Computed values

Compound; Space group; System; Functional; Remark; S at carrier concentration 1e+18 cm⁻³ and T = 900 K [μV K⁻¹]; S at carrier concentration 1e+19 cm⁻³ and T = 900 K [μV K⁻¹]; S at carrier concentration 1e+20 cm⁻³ and T = 900 K [μV K⁻¹]; S at carrier concentration 1e+21 cm⁻³ and T = 900 K [μV K⁻¹]
Ba5Ta4O15; P-3m1; holes; HSE06+SOC; -; 800; 602; 405; 218
Ge₃Si₂O₂₅P₆; P3̄1c, trigonal; p-type transport; hybrid DFT (HSE06); The holes are so heavy that they may hop rather than move in bands, which the calculation assumes; 815; 617; 418; 220